orthorhombic Lu3MnFe2Sn6 in Cmmm | DFT (PBE) | calculated band gap on the k-point mesh, which may exceed the true gap (0 if below 0.1 eV) 0.00 eV
orthorhombic CaGd2Au7Si4 in Pnnm | PBE+U | calculated band gap on the k-point mesh, which may exceed the true gap (0 if below 0.1 eV) 0.00 eV
hexagonal Cr12AsP6 in P-6 | DFT (PBE) | calculated band gap on the k-point mesh, which may exceed the true gap (0 if below 0.1 eV) 0.00 eV
rhombohedral Er3Co13Al2 in R-3m | DFT (PBE) (remark: 4f levels left out) | calculated band gap on the k-point mesh, which may exceed the true gap (0 if below 0.1 eV) 0.00 eV